DFT results

Crystal	Symmetry	System	experimental value	Functional	Remark	Result
InScO3	P63/mmc	-	-	MACE-MPA-0+D3(BJ) (machine-learned potential)	-	frequency of the lowest Γ-point optical mode (negative values denote imaginary frequencies) 68.08 cm⁻¹
tetragonal ordered K0.5Na0.5H	P4/mmm, #123	under +3% shear between [110] and [001]	-	BLYP+D3(BJ)	-	frequency of the lowest Γ-point optical mode (negative values denote imaginary frequencies) 74.21 cm⁻¹
B20 CoSi	-	(001) plane strained biaxially by +1%	-	DFT (PBEsol)	-	frequency of the lowest Γ-point optical mode (negative values denote imaginary frequencies) 192.5 cm⁻¹
tetragonal ordered Hg0.5Zn0.5Te	P-4m2, #115	-	-	DFT (PBEsol)	-	frequency of the lowest Γ-point optical mode (negative values denote imaginary frequencies) 31.14 cm⁻¹
wurtzite CdSe	-	(0001) plane strained biaxially by +1.2%	-	PET-OMAD-S (machine-learned potential)	-	frequency of the lowest Γ-point optical mode (negative values denote imaginary frequencies) 32.96 cm⁻¹
rhombohedral ordered In0.5Ga0.5S0.5Se0.5	R3m, #160	(0001) plane strained biaxially by -0.8%	-	PBE+D3(BJ)	-	frequency of the lowest Γ-point optical mode (negative values denote imaginary frequencies) 47.82 cm⁻¹
orthorhombic ordered In0.25Ga0.75As0.5Sb0.5	Cmm2, #35	(001) plane strained biaxially by +2%	-	DFT (PBE)	-	frequency of the lowest Γ-point optical mode (negative values denote imaginary frequencies) 51.19 cm⁻¹
tetragonal ordered Hf0.5Zr0.5O2	P-4m2, #115	-	-	DFT (PBE)	-	frequency of the lowest Γ-point optical mode (negative values denote imaginary frequencies) 54.34 cm⁻¹; ⟨ε∞⟩ 5.256; mean long-wavelength refractive index 2.293; ne − no -0.139
orthorhombic Cd2ZnTe3	Imm2, #44	(010) plane strained biaxially by -1%	-	PET-MAD-S 1.6 (machine-learned potential)	-	frequency of the lowest Γ-point optical mode (negative values denote imaginary frequencies) 37.85 cm⁻¹
orthorhombic B3P2As	Imm2, #44	-	-	rev-vdW-DF2	-	frequency of the lowest Γ-point optical mode (negative values denote imaginary frequencies) 220.6 cm⁻¹
trigonal Ga2ScB3N6	P3m1, #156	-	-	PET-OMat-S (machine-learned potential)	-	frequency of the lowest Γ-point optical mode (negative values denote imaginary frequencies) -100.4 cm⁻¹
tetragonal ordered AlP0.5As0.5	P-4m2, #115	-	-	GFN1-xTB (tight binding)	-	frequency of the lowest Γ-point optical mode (negative values denote imaginary frequencies) 58.15 cm⁻¹
rhombohedral HfTi2Nb2N5	R3m, #160	-	-	MACE-MPA-0 (machine-learned potential)	-	frequency of the lowest Γ-point optical mode (negative values denote imaginary frequencies) 76.58 cm⁻¹
trigonal ordered Sn0.25Si0.75	P3m1, #156	-	-	DFT (PBEsol)	-	frequency of the lowest Γ-point optical mode (negative values denote imaginary frequencies) 64.44 cm⁻¹
tetragonal NaSr2SiBr	P4mm, #99	-	-	PET-MAD-S 1.6 (machine-learned potential)	-	frequency of the lowest Γ-point optical mode (negative values denote imaginary frequencies) 46.46 cm⁻¹
trigonal NaSbTe2	P3m1, #156	-	-	DFT (PBEsol)	-	frequency of the lowest Γ-point optical mode (negative values denote imaginary frequencies) 39.12 cm⁻¹
monoclinic FeAsS	P21/c, #14	-4.5% (100) biaxial strain, out-of-plane dimension fixed	-	DFT (PBE)	doubtful	frequency of the lowest Γ-point optical mode (negative values denote imaginary frequencies) 144.7 cm⁻¹; ⟨ε∞⟩ 22.64; mean long-wavelength refractive index 4.758
cubic Cs2FBr	Fm-3m, #225	-	-	SevenNet-l3i5 (machine-learned potential)	-	frequency of the lowest Γ-point optical mode (negative values denote imaginary frequencies) -29.57 cm⁻¹
cubic Mn3RhN	Pm-3m, #221	at a pressure of 3 GPa	-	DFT (r2SCAN)	-	frequency of the lowest Γ-point optical mode (negative values denote imaginary frequencies) -171.4 cm⁻¹
MoRu	P4/mmm	-	-	PW91	-	frequency of the lowest Γ-point optical mode (negative values denote imaginary frequencies) 148.3 cm⁻¹
orthorhombic Nb3Co2Ni2Si5	Pmm2, #25	-	-	MACE-MPA-0 (machine-learned potential)	-	frequency of the lowest Γ-point optical mode (negative values denote imaginary frequencies) 62.86 cm⁻¹
Fe7Co5Ni2	P2/m	-	-	EAM (force field)	-	frequency of the lowest Γ-point optical mode (negative values denote imaginary frequencies) 79.95 cm⁻¹
monoclinic HfSeTe	P2/m, #10	+1.2% [100] uniaxial strain	-	PBE+D3(BJ)	-	frequency of the lowest Γ-point optical mode (negative values denote imaginary frequencies) -43.40 cm⁻¹
rhombohedral ZnHgF3	R-3c, #167	-	-	DFT (PBEsol)	-	frequency of the lowest Γ-point optical mode (negative values denote imaginary frequencies) -26.39 cm⁻¹
cubic Ni2AuSn	Fm-3m, #225	-	-	DFT (r2SCAN)	-	frequency of the lowest Γ-point optical mode (negative values denote imaginary frequencies) 131.8 cm⁻¹
GaS	-	two-dimensional crystal, uniaxial ΔL/L0 = +0.8% along the in-plane direction orthogonal to a shortest lattice vector	-	DFT (PBE)	-	frequency of the lowest Γ-point optical mode (negative values denote imaginary frequencies) 68.27 cm⁻¹
L12 Au3Cu	-	ε = +2% along [001], all other strain components zero	-	DFT (r2SCAN)	-	frequency of the lowest Γ-point optical mode (negative values denote imaginary frequencies) 72.58 cm⁻¹
w-BN	P63mc	+3% uniaxial strain along [0001], other dimensions held	unstrained BN (phase not stated): electronic permittivity = 4.5	DFT (r2SCAN)	-	frequency of the lowest Γ-point optical mode (negative values denote imaginary frequencies) 479.6 cm⁻¹; ⟨ε∞⟩ 4.518
tetragonal IrAl2	I4/mmm, #139	-	-	DFT-LDA	-	frequency of the lowest Γ-point optical mode (negative values denote imaginary frequencies) 207.2 cm⁻¹
tetragonal Cs2PdI6	I4/mmm, #139	-	-	DFT (PBE)	-	frequency of the lowest Γ-point optical mode (negative values denote imaginary frequencies) -30.78 cm⁻¹
orthorhombic ordered W0.5Mo0.5	Cmmm, #65	(001) plane strained biaxially by -1.5%	-	EAM (force field)	-	frequency of the lowest Γ-point optical mode (negative values denote imaginary frequencies) 144.9 cm⁻¹
ZrSe2	P-3m1	-	-	PBE+D3(BJ)	-	frequency of the lowest Γ-point optical mode (negative values denote imaginary frequencies) 111.8 cm⁻¹